Task: estimate the r2SCAN+U+V result for Cr3S4 (space group I4_1/amd) (element: Cr).
Answer: average Hubbard interaction ⟨U⟩ by the linear-response (LR) method at the r2SCAN level 6.05 eV and r2SCAN linear-response inter-site V averaged over the ligands 0.49 eV